crystal & space group & system & functional & remark & result \\
\hline
AuAgSb & F-43m & neutral Sb-on-Au antisite, 24-atom cell & DFT (r2SCAN) & - & mean outward shift of the defect site's first shell of neighbours 0.134 Å; largest shift of a host atom 0.188 Å \\
Au$_{3}$In$_{4}$ & I$\bar{4}$3d & neutral $\mathrm{In_{Au}}$ defect, 28-atom supercell & DFT (r2SCAN) & - & mean outward shift of the defect site's first shell of neighbours 0.157 Å; largest shift of a host atom 0.205 Å \\
K$_{2}$PbTe$_{4}$Zr & P2/m & neutral $\mathrm{V_{Pb}}$ defect, 32-atom supercell & hybrid DFT (HSE06) & - & calculated widest gap near the Fermi level 0.923 eV; calculated gap between filled and empty levels 0.000 eV \\
CoFe$_{6}$MnNi$_{6}$Pt$_{2}$ & Cm & - & DFT (PBEsol) & - & density of states within about 0.4 eV of the Fermi level 1.139 states/eV per atom; spin polarisation near the Fermi level -27.84 %; largest spin moment on one atom 2.966 μB; energy of mixing from MnFe3PtNi3 and CoFe3PtNi3 in the Cm structure -1.834 meV/atom \\
SbTeTi & Immm & - & DFT (r2SCAN) & - & density of states within about 0.4 eV of the Fermi level 0.258 states/eV per atom \\
Ca4PBr5 & C2/m & (010) surface, 8.3 Å film & r2SCAN+SOC & doubtful: it includes the strain energy of another functional's geometry & surface energy 0.54 J/m2 \\
Mg3GaSn4 & Pmmm & neutral H interstitial, 32-atom cell, from the pure elements & MACE-MPA-0 (machine-learned potential) & - & defect formation energy 0.40 eV \\
S$_{3}$Sc$_{2}$Zr & P6$_{3}$/mmc & - & DFT (LDA) & - & density of states within about 0.4 eV of the Fermi level 0.486 states/eV per atom \\